amorphous indium gallium oxide with an atomic In:Ga ratio of 1:1, O atom (neighbours Ga at 1.98 Å (which has 5 O), In at 2.03 Å (4 O), In at 2.16 Å (5 O); 2.78 Å from the defect) at an O vacancy (charge +2; the missing O was bonded to 1 In and 2 Ga; nearest metals In at 2.4 Å, Ga at 2.9 Å, In at 3.3 Å, Ga at 3.4 Å and Ga at 3.5 Å), 1 eV broadening, energy scale calibrated to ZnO's measured peak; LAK with a full core hole on r2SCAN geometries (remark: not checked against measurements; a learned potential made the glass; includes a lasting rearrangement of the glass); O K-edge XAS peak cross-section (1st of 3 peaks): 0.80 Mb; cross section at the 2nd of 3 maxima in the O K-edge NEXAFS: 0.47 Mb; oxygen K-edge X-ray absorption cross section at peak 3 of 3: 0.56 Mb
a-Ga$_2$O$_3$, O atom (neighbours Ga at 1.85 Å (which has 4 O), Ga at 1.88 Å (4 O), Ga at 1.92 Å (5 O)), defect-free, quenched sample 8, 1 eV broadening, energy scale calibrated to ZnO's measured peak; r2SCAN with half a core hole (remark: not checked against measurements; a learned potential made the glass); O K-edge XAS peak cross-section (1st of 3 peaks): 1.16 Mb; cross section at the 2nd of 3 maxima in the O K-edge NEXAFS: 1.38 Mb; oxygen K-edge X-ray absorption cross section at peak 3 of 3: 0.39 Mb
amorphous In-Ga-Zn-O (In:Ga:Zn = 3:1:2), O atom (neighbours Zn at 1.94 Å (which has 4 O), In at 2.16 Å (6 O), In at 2.33 Å (6 O), In at 2.34 Å (5 O)), defect-free, quenched sample 7, 1 eV broadening, energy scale calibrated to ZnO's measured peak; r2SCAN with a full core hole (remark: not checked against measurements; a learned potential made the glass); O K-edge XAS peak cross-section (1st of 2 peaks): 0.97 Mb; cross section at the 2nd of 2 maxima in the O K-edge NEXAFS: 0.89 Mb
amorphous In-Ga-Zn-O (In:Ga:Zn = 3:1:1), O atom (neighbours In at 2.06 Å (which has 6 O), In at 2.07 Å (5 O), In at 2.14 Å (5 O)), defect-free, quenched sample 6, 1 eV broadening, energy scale calibrated to ZnO's measured peak; r2SCAN with a full core hole (remark: not checked against measurements; a learned potential made the glass); O K-edge XAS peak cross-section (1st of 2 peaks): 1.05 Mb; cross section at the 2nd of 2 maxima in the O K-edge NEXAFS: 0.54 Mb
amorphous In-Ga-Zn-O (In:Ga:Zn = 3:2:1), O atom (of a hydroxyl; neighbours In at 2.26 Å (which has 6 O), In at 2.28 Å (7 O), In at 2.39 Å (6 O), In at 2.54 Å (6 O); H at 0.981 Å; 0.98 Å from the defect) at interstitial H (charge +1; as a hydroxyl; nearest metals In at 2.6 Å, In at 2.7 Å, In at 2.7 Å, Ga at 2.8 Å and In at 3.0 Å), 1 eV broadening, energy scale calibrated to ZnO's measured peak; r2SCAN with a full core hole (remark: not checked against measurements; a learned potential made the glass); O K-edge XAS peak cross-section (1st of 3 peaks): 1.19 Mb; cross section at the 2nd of 3 maxima in the O K-edge NEXAFS: 0.97 Mb; oxygen K-edge X-ray absorption cross section at peak 3 of 3: 0.32 Mb
amorphous Ga-Zn oxide (Ga:Zn = 1:1), O atom (neighbours Ga at 1.83 Å (which has 4 O), Zn at 1.92 Å (3 O), Zn at 1.92 Å (4 O); 2.86 Å from the defect) at an O vacancy (charge 0; the missing O was bonded to 1 Ga and 2 Zn; nearest metals Ga at 1.5 Å, Zn at 1.6 Å, Zn at 1.7 Å, Zn at 3.5 Å and Zn at 3.6 Å), 1 eV broadening, energy scale calibrated to ZnO's measured peak; r2SCAN with half a core hole (remark: not checked against measurements; a learned potential made the glass); O K-edge XAS peak cross-section (1st of 4 peaks): 1.00 Mb; cross section at the 2nd of 4 maxima in the O K-edge NEXAFS: 1.01 Mb; oxygen K-edge X-ray absorption cross section at peak 3 of 4: 0.64 Mb; σ$_{peak}$ (O K-edge, peak 4 of 4): 0.69 Mb
a-In$_2$O$_3$, O atom (neighbours In at 2.11 Å (which has 6 O), In at 2.14 Å (5 O), In at 2.15 Å (6 O), In at 2.25 Å (6 O)), defect-free, quenched sample 6, 1 eV broadening, energy scale calibrated to ZnO's measured peak; r2SCAN with half a core hole (remark: not checked against measurements; a learned potential made the glass); O K-edge XAS peak cross-section (1st of 2 peaks): 1.38 Mb; cross section at the 2nd of 2 maxima in the O K-edge NEXAFS: 0.85 Mb
amorphous indium gallium oxide with an atomic In:Ga ratio of 3:1, O atom (neighbours In at 2.04 Å (which has 5 O), In at 2.12 Å (6 O), In at 2.21 Å (6 O)), defect-free, quenched sample 8, 1 eV broadening, energy scale calibrated to ZnO's measured peak; r2SCAN with a full core hole (remark: not checked against measurements; a learned potential made the glass); O K-edge XAS peak cross-section (1st of 3 peaks): 0.74 Mb; cross section at the 2nd of 3 maxima in the O K-edge NEXAFS: 0.91 Mb; oxygen K-edge X-ray absorption cross section at peak 3 of 3: 0.42 Mb
amorphous In-Ga oxide (In:Ga = 1:2), O atom (neighbours Ga at 1.84 Å (which has 4 O), Ga at 1.86 Å (4 O), Ga at 2.00 Å (5 O)), defect-free, quenched sample 5, 1 eV broadening, energy scale calibrated to ZnO's measured peak; LAK with a full core hole on r2SCAN geometries (remark: not checked against measurements; a learned potential made the glass); O K-edge XAS peak cross-section (1st of 3 peaks): 0.92 Mb; cross section at the 2nd of 3 maxima in the O K-edge NEXAFS: 0.72 Mb; oxygen K-edge X-ray absorption cross section at peak 3 of 3: 0.46 Mb
amorphous gallium zinc oxide with an atomic Ga:Zn ratio of 1:5, O atom (neighbours Ga at 1.80 Å (which has 4 O), Zn at 1.89 Å (4 O), Zn at 1.90 Å (4 O)), defect-free, quenched sample 3, 1 eV broadening, energy scale calibrated to ZnO's measured peak; LAK with a full core hole on r2SCAN geometries (remark: not checked against measurements; a learned potential made the glass); O K-edge XAS peak cross-section (1st of 2 peaks): 1.19 Mb; cross section at the 2nd of 2 maxima in the O K-edge NEXAFS: 0.44 Mb
amorphous gallium zinc oxide with an atomic Ga:Zn ratio of 5:1, O atom (neighbours Ga at 1.82 Å (which has 5 O), Zn at 1.89 Å (4 O), Zn at 1.99 Å (3 O); 2.48 Å from the defect) at an O vacancy (charge 0; the missing O was bonded to 2 Ga and 2 Zn; nearest metals Zn at 1.6 Å, Ga at 1.6 Å, Zn at 2.2 Å, Ga at 2.3 Å and Ga at 3.2 Å), 1 eV broadening, energy scale calibrated to ZnO's measured peak; r2SCAN with half a core hole (remark: not checked against measurements; a learned potential made the glass); O K-edge XAS peak cross-section (1st of 3 peaks): 1.36 Mb; cross section at the 2nd of 3 maxima in the O K-edge NEXAFS: 0.67 Mb; oxygen K-edge X-ray absorption cross section at peak 3 of 3: 0.48 Mb
amorphous Ga-Zn oxide (Ga:Zn = 2:1), O atom (neighbours Ga at 1.89 Å (which has 4 O), Ga at 1.91 Å (4 O), Ga at 1.92 Å (4 O), Zn at 2.41 Å (4 O)), defect-free, quenched sample 7, 1 eV broadening, energy scale calibrated to ZnO's measured peak; r2SCAN with a full core hole (remark: not checked against measurements; a learned potential made the glass); O K-edge XAS peak cross-section (1st of 2 peaks): 1.78 Mb; cross section at the 2nd of 2 maxima in the O K-edge NEXAFS: 0.92 Mb